DFT results

monoclinic ZrO2(-111) hydroxylated to 4.5 bridged OH groups/nm², Ga atom (bonded to 3 C, and to O of the surface) of intact adsorbed GaEt3, coverage 0.75 × 10¹⁴ cm⁻² by r²SCAN+rVV10 (remark: a bond of the surface opens) => minimum Ga–C bond length 1.98 angstrom, longest Ga–C bond 2.03 angstrom, Ga–O(surf) bond length 2.02 angstrom, z coordinate relative to the highest non-hydrogen atom of the slab without adsorbate 1.9 angstrom